{"formula": "orthorhombic TiNbMo2", "sg": "Imm2", "case": "+0.8% biaxial strain in the (001) plane", "xc": "PBEsol", "first-shell Ti bond distance (max.) [Å]": 3.182, "ε_zz (z normal to the (001) plane) [%]": -0.867}